Calculated properties

Ag2Li3F4 (P-3m1) by r2SCAN, Reuss's bound at 300 K → Reuss bulk modulus at 300 K by r2SCAN 72.4 GPa
Sc3HfIr8Al4 (Pm-3m) by r2SCAN, Reuss's bound at 300 K → Reuss bulk modulus at 300 K by r2SCAN 209.8 GPa
Mg3Dy (Fm-3m) by r2SCAN, Reuss's bound at 300 K → Reuss bulk modulus at 300 K by r2SCAN 40.7 GPa
L10 NiCu (P4/mmm) by r2SCAN, Reuss's bound at 300 K → Reuss bulk modulus at 300 K by r2SCAN 179.0 GPa
AlTaO4 (Pbcn) by r2SCAN, Reuss's bound at 300 K → Reuss bulk modulus at 300 K by r2SCAN 255.0 GPa
NiNb2 (Fmmm) by r2SCAN, Reuss's bound at 300 K → Reuss bulk modulus at 300 K by r2SCAN 185.3 GPa
Cu2Lu2O5 (Pna2_1) by r2SCAN, Reuss's bound at 300 K → Reuss bulk modulus at 300 K by r2SCAN 136.7 GPa
ZrCa6O8 (Fm-3m) by r2SCAN, Reuss's bound at 300 K → Reuss bulk modulus at 300 K by r2SCAN 102.8 GPa
ZnO (F-43m) by r2SCAN, Reuss's bound at 300 K → Reuss bulk modulus at 300 K by r2SCAN 146.0 GPa [observed: ZnO (wurtzite, P63mc): bulk modulus 142.4 GPa]
Cu3Li (Pm-3m) by r2SCAN, Reuss's bound at 300 K → Reuss bulk modulus at 300 K by r2SCAN 98.9 GPa
Ti2LiN3 (Cmcm) by r2SCAN, Reuss's bound at 300 K → Reuss bulk modulus at 300 K by r2SCAN 131.0 GPa
Be2GeO4 (I-4) by r2SCAN, Reuss's bound at 300 K → Reuss bulk modulus at 300 K by r2SCAN 142.7 GPa
AlBeB3O7 (P-43m) by r2SCAN, Reuss's bound at 300 K → Reuss bulk modulus at 300 K by r2SCAN 200.3 GPa
GaMg6O8 (Fm-3m) by r2SCAN, Reuss's bound at 300 K → Reuss bulk modulus at 300 K by r2SCAN 138.6 GPa
B-Ta2O5 (C2/c) by r2SCAN, Reuss's bound at 300 K → Reuss bulk modulus at 300 K by r2SCAN 127.5 GPa
calcite-type GaBO3 (R-3c) by r2SCAN, Reuss's bound at 300 K → Reuss bulk modulus at 300 K by r2SCAN 199.4 GPa
Al6Ga6Tb4Li (Im-3m) by r2SCAN, Reuss's bound at 300 K → Reuss bulk modulus at 300 K by r2SCAN 69.1 GPa
CdO (F-43m) by r2SCAN, Reuss's bound at 300 K → Reuss bulk modulus at 300 K by r2SCAN 106.4 GPa [observed: CdO (Fm-3m): bulk modulus 140 GPa]
ZnNi3 (Pm-3m) by r2SCAN, Reuss's bound at 300 K → Reuss bulk modulus at 300 K by r2SCAN 181.9 GPa
BeZnO2 (I-42d) by r2SCAN, Reuss's bound at 300 K → Reuss bulk modulus at 300 K by r2SCAN 173.8 GPa
Y2B5 (P2_1/c) by r2SCAN, Reuss's bound at 300 K → Reuss bulk modulus at 300 K by r2SCAN 123.7 GPa
Zn2SiO4 (I-42d) by r2SCAN, Reuss's bound at 300 K → Reuss bulk modulus at 300 K by r2SCAN 147.3 GPa
LaNiAsO6 (P6322) by r2SCAN, Reuss's bound at 300 K → Reuss bulk modulus at 300 K by r2SCAN 159.9 GPa
Ti4ZrC5 (R-3m) by r2SCAN, Reuss's bound at 300 K → Reuss bulk modulus at 300 K by r2SCAN 243.7 GPa